Computed values

the gas-phase ion-pair formation e⁻ + SeHF → SeH⁺ + F⁻ + e⁻ by CCSD(T)//ωB97X-D3(BJ) (remark: not checked against measurements) -> 0 K thermochemical threshold energy 9.68 eV
diamond cubic Si, Mn$_{\mathrm{Si}}$, neutral charge state, spin magnetic moment 3 μ$_{B}$ by HSE06 (partly with r²SCAN force constants) + T-matrix (remark: not checked against measurements; leaves out scattering by the defect's spin or reorientation; rough, as its electronic state depends on the k-points) -> frequency of resonant phonon scattering 1.8 THz